Calculations on a Si dangling bond (backed by two Si and one Ge, a centre of the Pb family) near the interface of SiO2/Si0.5Ge0.5(001) strained to Si (0.9 Å into the Si0.5Ge0.5 from interface 1, total charge -1, reaction: Si-H + H in a bond of the channel → bare Si + H2) with DFT (r2SCAN) (remark: one path at one site in one model; the bonds that change differ from those named; the same calculation in HSE06 missed its lab check) yield an energy of the initial state relative to the neutral dangling bond alone, H2 in the gas and an electron at the conduction edge of Si0.5Ge0.5 of -0.23 eV and an energy of the transition state relative to the neutral dangling bond alone, H2 in the gas and an electron at the conduction edge of Si0.5Ge0.5 of 0.59 eV.